DFT results

Compound & Symmetry & Theory & Remark & Result & observed \\
\hline
LaSH & P63/mmc & r2SCAN & - & isotropic shear modulus μ (Hill approximation) 55.66 GPa; Young's modulus (Voigt–Reuss–Hill average) 136.3 GPa; stiffness matrix element C11 169.2 GPa; stiffness matrix element C12 47.77 GPa; stiffness matrix element C13 45.67 GPa & - \\
NiCu2In & P4/mmm & PET-OMAD-S (machine-learned potential) & - & isotropic shear modulus μ (Hill approximation) 48.73 GPa; Young's modulus (Voigt–Reuss–Hill average) 130.7 GPa; stiffness matrix element C11 175.4 GPa; stiffness matrix element C12 129.0 GPa; stiffness matrix element C13 113.7 GPa; stiffness matrix element C33 171.6 GPa & - \\
Li$_2$ZnSc$_2$Se$_4$S & Cm, monoclinic & PBEsol & - & isotropic shear modulus μ (Hill approximation) 9.94 GPa; Young's modulus (Voigt–Reuss–Hill average) 27.43 GPa; maximum zone-centre phonon frequency ω$_{max}$ of the modelled cell 382.3 cm⁻¹; ν$_H$ 0.381; v$_L$ (polycrystal) 3.815 km/s; shear sound speed (polycrystalline) 1.676 km/s & - \\
LiBiS & P2$_1$/m, monoclinic & rVV10 & - & isotropic shear modulus μ (Hill approximation) 13.92 GPa; Young's modulus (Voigt–Reuss–Hill average) 35.29 GPa; ν$_H$ 0.268; v$_L$ (polycrystal) 2.840 km/s; shear sound speed (polycrystalline) 1.599 km/s; Debye temperature (elastic) 180.6 K & - \\
CdSnO$_3$ & R-3c, rhombohedral & PET-OMat-S (machine-learned potential) & - & isotropic shear modulus μ (Hill approximation) 59.84 GPa; Young's modulus (Voigt–Reuss–Hill average) 158.7 GPa; structural energy difference relative to the R-3 form 44.29 meV per atom; ν$_H$ 0.326; v$_L$ (polycrystal) 5.677 km/s; shear sound speed (polycrystalline) 2.884 km/s & CdSnO3 (perovskite structure, Pnma): longitudinal speed of sound = 6.33 km/s (polycrystal), transverse speed of sound = 3.38 km/s (polycrystal) \\
AlLaNi$_2$As$_2$ & P-3m1, trigonal & SevenNet-0 (machine-learned potential) & doubtful: the cell is unstable against strain in DFT & isotropic shear modulus μ (Hill approximation) 19.49 GPa; Young's modulus (Voigt–Reuss–Hill average) 54.87 GPa; stiffness matrix element C11 151.5 GPa; stiffness matrix element C12 78.82 GPa; stiffness matrix element C13 74.38 GPa; stiffness matrix element C33 132.0 GPa & - \\
LaAg$_2$InO$_4$ & P-3m1, trigonal & PBEsol & - & isotropic shear modulus μ (Hill approximation) 20.91 GPa; Young's modulus (Voigt–Reuss–Hill average) 58.83 GPa; stiffness matrix element C11 132.9 GPa; stiffness matrix element C12 73.21 GPa; stiffness matrix element C13 83.03 GPa & - \\
Hg$_3$ZnTe$_4$ & Pm, monoclinic & Stillinger-Weber (force field) & - & isotropic shear modulus μ (Hill approximation) 15.77 GPa; Young's modulus (Voigt–Reuss–Hill average) 42.37 GPa; maximum zone-centre phonon frequency ω$_{max}$ of the modelled cell 254.8 cm⁻¹; ν$_H$ 0.343; v$_L$ (polycrystal) 2.951 km/s; shear sound speed (polycrystalline) 1.443 km/s & - \\
TaNbC2 & P-6 & PET-MAD-S 1.6 (machine-learned potential) & - & isotropic shear modulus μ (Hill approximation) 137.1 GPa; Young's modulus (Voigt–Reuss–Hill average) 349.9 GPa; stiffness matrix element C11 413.6 GPa; stiffness matrix element C12 208.0 GPa; stiffness matrix element C13 127.8 GPa; stiffness matrix element C33 600.8 GPa & - \\
BaSrLa$_4$Mg$_2$O$_{10}$ & I422, tetragonal & SevenNet-l3i5+D3(BJ) (machine-learned potential) & - & isotropic shear modulus μ (Hill approximation) 58.00 GPa; Young's modulus (Voigt–Reuss–Hill average) 147.4 GPa; stiffness matrix element C11 181.1 GPa; stiffness matrix element C12 66.18 GPa; stiffness matrix element C13 69.00 GPa; stiffness matrix element C33 194.8 GPa & - \\
Cd$_3$ZnIn$_2$ & P4/mmm, tetragonal & PET-OMat-S (machine-learned potential) & doubtful: it relaxed to a cell whose proportions differ from the given one's by over 8% & isotropic shear modulus μ (Hill approximation) 2.48 GPa; Young's modulus (Voigt–Reuss–Hill average) 7.28 GPa; stiffness matrix element C11 38.87 GPa; stiffness matrix element C12 36.23 GPa; stiffness matrix element C13 33.81 GPa; stiffness matrix element C33 42.87 GPa & - \\
WMoIrPt & Pmmm & PET-OMat-S (machine-learned potential) & - & isotropic shear modulus μ (Hill approximation) 156.4 GPa; Young's modulus (Voigt–Reuss–Hill average) 397.2 GPa; ν$_H$ 0.270; v$_L$ (polycrystal) 5.226 km/s; shear sound speed (polycrystalline) 2.933 km/s; Debye temperature (elastic) 392.0 K & - \\